| compound | symmetry | functional | remark | result |
|---|---|---|---|---|
| Ba2Zn2O2TeSe | P3m1 | r²SCAN shifted to the HSE06 gap | - | long-wavelength refractive index 2.27; ε_inf 5.16; index of refraction n for 589 nm light 2.41; optical birefringence (λ → ∞) 0.212; 589 nm birefringence 0.291; direct absorption onset at α = 1 μm⁻¹ 3.02 eV |
| potassium thallium manganese chloride K2Tl2MnCl6 | C2/m | r²SCAN+U+rVV10 shifted to the HSE06 gap | - | long-wavelength refractive index 1.79; ε_inf 3.21; index of refraction n for 589 nm light 1.83; optical birefringence (λ → ∞) 0.037; 589 nm birefringence 0.042; Abbe number Vd 26 |
| bismuth magnesium telluride Bi2MgTe4 | R-3m | r²SCAN+rVV10 shifted to the HSE06 gap | - | long-wavelength refractive index 3.93; ε_inf 15.5; index of refraction n for 589 nm light 5.57; optical birefringence (λ → ∞) 0.088; 589 nm birefringence 0.545; direct absorption onset at α = 1 μm⁻¹ 1.64 eV |
| RbCmSe4 | P4/nbm | r²SCAN+rVV10 shifted to the HSE06 gap | - | long-wavelength refractive index 2.60; ε_inf 6.74; index of refraction n for 589 nm light 2.89; optical birefringence (λ → ∞) 0.528; 589 nm birefringence 0.757; direct absorption onset at α = 1 μm⁻¹ 2.36 eV |
| Ra3Bi2O6 | I4/mmm | r²SCAN shifted to the HSE06 gap | - | long-wavelength refractive index 2.33; ε_inf 5.45; index of refraction n for 589 nm light 2.55; optical birefringence (λ → ∞) 0.128; 589 nm birefringence 0.310; direct absorption onset at α = 1 μm⁻¹ 1.87 eV |
| SmIG (Sm3Fe5O12) | - | r²SCAN+U shifted to the HSE06 gap | 4f levels left out | long-wavelength refractive index 2.10; ε_inf 4.42; index of refraction n for 589 nm light 2.17; Abbe number Vd 20; direct absorption onset at α = 1 μm⁻¹ 3.87 eV; computed E_onset − Eg 0.71 eV |
| silver indium tin selenide AgInSnSe3 | Cmcm | r²SCAN+rVV10 shifted to the HSE06 gap | - | long-wavelength refractive index 3.48; ε_inf 12.1; index of refraction n for 589 nm light 4.78; optical birefringence (λ → ∞) 0.196; 589 nm birefringence 0.190; direct absorption onset at α = 1 μm⁻¹ 1.61 eV |
| RbK3Sb2O5 | Cm | r²SCAN shifted to the HSE06 gap | - | long-wavelength refractive index 1.77; ε_inf 3.12; index of refraction n for 589 nm light 1.82; optical birefringence (λ → ∞) 0.074; 589 nm birefringence 0.087; Abbe number Vd 20 |
| C5H3Ag2N3O5 | P2_1/c | r²SCAN+rVV10 shifted to the HSE06 gap | - | long-wavelength refractive index 1.89; ε_inf 3.59; index of refraction n for 589 nm light 1.95; optical birefringence (λ → ∞) 0.258; 589 nm birefringence 0.292; Abbe number Vd 19 |
| rubidium gold fluoride RbAu2F7 | C2/c | r²SCAN shifted to the HSE06 gap | - | long-wavelength refractive index 1.64; ε_inf 2.67; index of refraction n for 589 nm light 1.66; optical birefringence (λ → ∞) 0.195; 589 nm birefringence 0.215; Abbe number Vd 32 |
| AgPdAsO6 | P-31c | r²SCAN shifted to the HSE06 gap | - | long-wavelength refractive index 4.39; ε_inf 19.2; index of refraction n for 589 nm light 1.79; optical birefringence (λ → ∞) 0.270; 589 nm birefringence 0.871; direct absorption onset at α = 1 μm⁻¹ 1.11 eV |
| TbTmS2Cl2 | Pmm2 | r²SCAN+rVV10 shifted to the HSE06 gap | - | long-wavelength refractive index 2.09; ε_inf 4.38; index of refraction n for 589 nm light 2.17; optical birefringence (λ → ∞) 0.175; 589 nm birefringence 0.219; Abbe number Vd 20 |
| Cs3Ag(SeO4)2 | P-3m1 | r²SCAN shifted to the HSE06 gap | - | long-wavelength refractive index 1.71; ε_inf 2.91; index of refraction n for 589 nm light 1.73; optical birefringence (λ → ∞) 0.006; 589 nm birefringence 0.006; Abbe number Vd 46 |
| barium dysprosium uranium oxide Ba2DyUO6 | I4/m | r²SCAN+U shifted to the HSE06 gap | - | long-wavelength refractive index 1.98; ε_inf 3.94; index of refraction n for 589 nm light 2.02; optical birefringence (λ → ∞) 0.024; 589 nm birefringence 0.025; Abbe number Vd 38 |
| Gd2O2(SO4) | C2/c | r²SCAN shifted to the HSE06 gap | - | long-wavelength refractive index 1.83; ε_inf 3.36; index of refraction n for 589 nm light 1.85; optical birefringence (λ → ∞) 0.046; 589 nm birefringence 0.049; Abbe number Vd 69 |
| silver bismuth fluoride AgBiF4 | P4/mmm | r²SCAN shifted to the HSE06 gap | - | long-wavelength refractive index 1.75; ε_inf 3.06; index of refraction n for 589 nm light 1.77; optical birefringence (λ → ∞) 0.006; 589 nm birefringence 0.005; Abbe number Vd 42 |